Simulation summary

ZnLa2SiO6 in R-3; MACE-MPA-0 (machine-learned potential) (remark: without LO-TO splitting); highest phonon wavenumber at q = 0 (without LO–TO splitting) 687 cm-1